DFT results

Within rev-vdW-DF2, As in place of one Zr atom 4.3 Å below the Si-terminated ZrSi2(021) surface (axes c < a < b) is found to have an As height above the topmost atoms of the clean surface of -3.95 angstrom, a shift of As from its lattice site of 0.74 angstrom, an As–Si nearest-neighbour distance of 2.40 angstrom, a net Bader charge of As of -0.39 e and a maximum host-atom displacement of 0.29 angstrom.